First-principles data

optB86b-vdW gives YHf2 (R-3m) an E_form of 0.1 eV per atom.
r2SCAN gives CsLi2Sb (Amm2) an E_form of -0.7 eV per atom.
r2SCAN predicts that TiPdSi (P-6m2) has an E_form of -0.8 eV per atom.
SevenNet-l3i5 (machine-learned potential) gives GdYMn2Fe2Si4 (C222) an E_form of -0.7 eV per atom.
HSE06 predicts that CdHgZn2Te4 (P3m1) has an E_form of -0.5 eV per atom.
SOGGA predicts that η-Ti3N2 (R-3m) has an E_form of -1.7 eV per atom.
rVV10 predicts that Cs2AgBr (P4/mmm) (remark: doubtful: it includes the strain energy of another functional's geometry) has an E_form of -1.0 eV per atom.
r2SCAN+rVV10 gives TaV2MoO6 (R3) (remark: doubtful) an E_form of -2.5 eV per atom.
PET-OMat-S (machine-learned potential) predicts that AuAg2Zn (P4/mmm) has an E_form of -0.1 eV per atom.
PBEsol predicts that RbK2P (Fm-3m) has an E_form of -0.2 eV per atom.
PBEsol+D3(BJ) predicts that Sn4TeSeS6 (R3m) has an E_form of -0.5 eV per atom.
r2SCAN gives VNi6In (P4/mmm) an E_form of -0.2 eV per atom.